{"formula": "cubic NbAl₁₂", "sg": "Im-3", "xc": "PET-OMAD-S (machine-learned potential)", "bulk elastic modulus [GPa]": 92}
{"formula": "trigonal Cs₂LiGaF₆", "sg": "P-3m1", "case": "neutral cesium vacancy, 30-atom supercell", "xc": "PBE0", "calculated energy separation between the highest filled and lowest empty states [eV]": 0.000, "M_tot per cell [μ_B]": 1, "largest atomic spin magnetic moment [μ_B]": 0.075}
{"formula": "cubic Pb₄TeS₃", "sg": "Pm-3m", "xc": "DFT (PBE)", "remark": "doubtful: so small a gap may close between the k-points", "calculated energy gap [eV]": 0.02}
{"formula": "monoclinic TaSSe", "sg": "P2₁/m", "case": "2D slab, 2L", "xc": "rev-vdW-DF2", "DOS near EF (about ±0.2 eV) [states/eV per atom]": 0.483}
{"formula": "trigonal Ga₆AsP₂Sb₃ (10-10)", "sg": "P31m", "case": "18.7 Å thick", "xc": "DFT-LDA", "E_vac − E_VBM [eV]": 4.59}
{"formula": "trigonal Cd₃HgS₄", "sg": "P3m1", "case": "neutral sulfur vacancy (site 3 of 4), 32-atom supercell, referenced to the pure elements", "xc": "MACE-MPA-0 (machine-learned potential)", "E_f [eV]": 2.89}
{"formula": "orthorhombic Ga₅PAs₂Sb₂ (1 0 0)", "sg": "Imm2", "case": "6.3 Å thick", "xc": "DFT (r2SCAN)", "E_vac − E_VBM [eV]": 5.15}
{"formula": "hexagonal HfMoN₂ (11-20)", "sg": "P-6m2", "case": "3.6 Å thick", "xc": "DFT (PBEsol)", "DOS near EF (about ±0.2 eV) [states/eV per atom]": 0.620}
{"formula": "cubic boron arsenide (1 1 0)", "case": "21.9 Å thick", "xc": "HSE06@PBE", "electron affinity [eV]": 4.37}
{"formula": "tetragonal TiAgAl₂", "sg": "P4/mmm", "case": "neutral silver vacancy, 32-atom supercell, referenced to the pure elements", "xc": "DFT (PBEsol)", "E_f [eV]": 0.66}
{"formula": "2H-tin disulfide", "sg": "P-3m1", "case": "2D slab, 3L", "expt.": "SnS2 (P-3m1): electron affinity 4.16 eV (single crystal, 300 K, slight surface contamination, possible band bending, XPS and IPES)", "xc": "PBE+D3(BJ)", "electron affinity [eV]": 5.21}
{"formula": "rhombohedral Mg₃CdS₄", "sg": "R3m", "case": "neutral antisite magnesium on the cadmium sublattice, -1.5% biaxial strain in the (111) plane, 32-atom supercell", "xc": "mBJ", "calculated largest gap near EF [eV]": 4.335, "calculated energy separation between the highest filled and lowest empty states [eV]": 4.335}